DFT results

According to r2SCAN+rVV10, CdPb2O2At2 in C2/m has a volume per atom of 26.5 A^3/atom.
At the r2SCAN level, LaIrCuIn5 in Imm2 shows a Fermi-level DOS including spin-orbit effects of 0.39 per eV per atom.